First-principles data

Task: estimate the r²SCAN + Landauer transport result for S at the Σ9 (221)[1-10] symmetric tilt boundary in face-centred cubic Cu (substitutional solute on the Cu site, 2.61 atoms nm⁻²) (remark: this method missed its lab check on pure metals' clean boundaries).
Answer: specific resistance added to the clean boundary's 0.264 fΩ m², specific resistance 0.512 fΩ m², mean electron reflection probability 36.8 % and Landauer conductance per area 0.7193 ×10¹⁵ S/m²

Task: estimate the PBEsol + Landauer transport result for Si substituting for Ni at the (110) twin boundary in MnP-type NiSi (2.94 solute atoms per nm²) (remark: the same calculation in r2SCAN missed its lab check on pure metals' clean boundaries; may not be converged).
Answer: specific resistance added to the clean boundary's 0.12 fΩ m², specific resistance 1.27 fΩ m², mean electron reflection probability 43.9 % and Landauer conductance per area 0.3454 ×10¹⁵ S/m²

Task: estimate the LAK + Landauer transport result for substitutional Sn on the Mo site at the (112)[1-10] symmetric tilt grain boundary of C11b MoSi2 (areal solute density 1.22 atoms/nm²) (remark: the same calculation in r2SCAN missed its lab check on pure metals' clean boundaries; may not be converged; sensitive to the cell, as the crystal has few channels).
Answer: specific resistance added to the clean boundary's -5.6 fΩ m², specific resistance 10.7 fΩ m², mean electron reflection probability 55.5 % and Landauer conductance per area 0.05173 ×10¹⁵ S/m²

Task: estimate the LAK + Landauer transport result for Cu substituting for Ni at the Σ3 (112)[1-10] symmetric tilt grain boundary in CsCl-type NiAl (1.24 solute atoms per nm²) (remark: the same calculation in r2SCAN missed its lab check on pure metals' clean boundaries; may not be converged).
Answer: specific resistance added to the clean boundary's 0.007 fΩ m², specific resistance 0.313 fΩ m², mean electron reflection probability 24.7 % and Landauer conductance per area 0.7878 ×10¹⁵ S/m²

Task: estimate the LDA + Landauer transport result for Ni at the Σ5 (210)[001] symmetric tilt grain boundary in fcc Rh (substituting for Rh, 1.24 solute atoms per nm²) (remark: the same calculation in r2SCAN missed its lab check on pure metals' clean boundaries; what a magnetic solute adds depends strongly on the functional; the functionals differ on the solute's moment; may not be converged; its magnetic state is unsure).
Answer: specific resistance added to the clean boundary's 0.031 fΩ m², specific resistance 0.348 fΩ m², mean electron reflection probability 44.9 % and Landauer conductance per area 1.292 ×10¹⁵ S/m²

Q: What does PBEsol + Landauer transport give for the Mn-doped (10-11)[1-210] symmetric tilt grain boundary in hcp Ru (substitutional solute on the Ru site, 2.53 atoms nm⁻²) (remark: the same calculation in r2SCAN missed its lab check on pure metals' clean boundaries; the functionals differ widely on the added resistance; what a magnetic solute adds depends strongly on the functional; the functionals differ on the solute's moment; may not be converged)?
A: The specific resistance added to the clean boundary's is 0.049 fΩ m², the specific resistance is 0.333 fΩ m², the mean electron reflection probability is 35.0 % and the Landauer conductance per area is 1.051 ×10¹⁵ S/m².

Task: estimate the PBEsol + Landauer transport result for B at the Σ9 (114)[1-10] symmetric tilt grain boundary in bcc Mo (interstitial solute, 1.19×10¹⁴ atoms/cm²) (remark: the same calculation in r2SCAN missed its lab check on pure metals' clean boundaries; may not be converged).
Answer: specific resistance added to the clean boundary's -0.016 fΩ m², specific resistance 0.825 fΩ m², mean electron reflection probability 51.1 % and Landauer conductance per area 0.6199 ×10¹⁵ S/m²

Task: estimate the LDA + Landauer transport result for Mn at the Σ5 (210)[001] symmetric tilt grain boundary in fcc Ir (substituting for Ir, 6.05 solute atoms per nm²) (remark: the same calculation in r2SCAN missed its lab check on pure metals' clean boundaries; what a magnetic solute adds depends strongly on the functional; may not be converged).
Answer: specific resistance added to the clean boundary's 0.276 fΩ m², specific resistance 0.719 fΩ m², mean electron reflection probability 59.9 % and Landauer conductance per area 0.8326 ×10¹⁵ S/m²